Compound	Symmetry	System	Theory	Remark	Conductance in the ballistic limit [G₀]	Ballistic conductance normalised to cross-sectional area [×10¹⁵ S/m²]	Sharvin conductance per unit area relative to the bulk value	Conductivity relative to bulk at the same constant relaxation time
Mo3Al	Pm-3n	free-standing 0.48 nm diameter [100] nanowire, 6 atoms per repeat, as Al2Mo4, 300 K, current along the wire	r²SCAN	not checked against measurements	3.98	1.68	2.92	4.83
WSi2	I4/mmm	free-standing 0.46 nm diameter [100] nanowire, 4 atoms per repeat, as W2Si2, 300 K, current along the wire	PBEsol + non-self-consistent spin-orbit coupling on rescaled r2SCAN geometries	not checked against measurements; the relaxation wasn't fully converged; functionals differ widely on its moments; run without spin, though it may be magnetic	3.98	1.85	14.1	14.0